Simulation summary

CuZr (Pm-3m) was studied in DFT (PBEsol), where its density of states within about 0.2 eV of the Fermi energy equals 1.319 states/eV per atom, its mean Fermi velocity ⟨v$_{F}$⟩ equals 3.099 10⁵ m/s, its spin polarization near the Fermi level equals -3.99 % and its relative energy vs. the Cm polymorph equals 36.69 meV/atom. Within DFT (PBEsol), PdFe$_{3}$N (No. 221) (+1.5% biaxial strain in the (001) plane) is found to have a density of states within about 0.2 eV of the Fermi energy of 0.883 states/eV per atom, a spin polarization near the Fermi level of -60.48 %, a largest on-site spin moment of 2.585 μB and an avg. in-plane stress (+ = tension) of 5.558 GPa. FeCrB$_{8}$ (No. 10) (-2.4% biaxial strain in the (001) plane) was studied in DFT-LDA (remark: doubtful: the average over energy may be far from the value at the Fermi level itself, and can even change the other way), where its density of states within about 0.2 eV of the Fermi energy equals 0.259 states/eV per atom. Within DFT (PBE), a nanosheet of rhenium ditelluride is found to have a density of states within about 0.2 eV of the Fermi energy of 0.722 states/eV per atom. Cd$_{2}$SSe (No. 166) (-1.6% biaxial strain in the (0001) plane) was studied in DFT (PBEsol) (remark: doubtful: the average over energy may be far from the value at the Fermi level itself, and can even change the other way), where its density of states within about 0.2 eV of the Fermi energy equals 0.133 states/eV per atom. Nb$_{4}$Ta$_{2}$CN$_{2}$ (No. 5) (+1% uniaxial strain along [001], other dimensions held) was studied in r2SCAN meta-GGA, where its density of states within about 0.2 eV of the Fermi energy equals 0.308 states/eV per atom, its energy difference ΔE with respect to the unstrained lattice equals 1.908 meV/atom and its uniaxial stress σ (positive in tension) equals 4.636 GPa. Ir$_{3}$Ru$_{3}$MoTi (No. 99) (on the lattice of TiMoRu3Ni3) was studied in rSCAN, where its density of states within about 0.2 eV of the Fermi energy equals 0.684 states/eV per atom. Within DFT (PBEsol), Ti2GaAl (Cmmm) (+1.5% biaxial strain in the (100) plane) is found to have a density of states within about 0.2 eV of the Fermi energy of 0.842 states/eV per atom, a mean Fermi velocity ⟨v$_{F}$⟩ of 3.228 10⁵ m/s, an energy difference ΔE with respect to the unstrained lattice of 4.345 meV/atom and an avg. in-plane stress (+ = tension) of 3.414 GPa. Within DFT-LDA, In2Al5 (C2/m) is found to have a density of states within about 0.2 eV of the Fermi energy of 0.396 states/eV per atom. Within r2SCAN meta-GGA, Ni$_{3}$PdGe$_{4}$ (No. 6) is found to have a density of states within about 0.2 eV of the Fermi energy of 0.266 states/eV per atom. Within DFT (PBE), a nanosheet of GaHgSSe (-1% biaxial strain in its plane) is found to have a density of states within about 0.2 eV of the Fermi energy of 0.352 states/eV per atom, an energy difference ΔE with respect to the unstrained lattice of 1.631 meV/atom and a mean in-plane stress (σ$_{xx}$ + σ$_{yy}$)/2 (negative in compression) of -0.846 N/m. CdPbPF (P-6m2) (on the lattice of CdHgPF) was studied in PW91, where its density of states within about 0.2 eV of the Fermi energy equals 0.365 states/eV per atom and its mean Fermi velocity ⟨v$_{F}$⟩ equals 7.751 10⁵ m/s.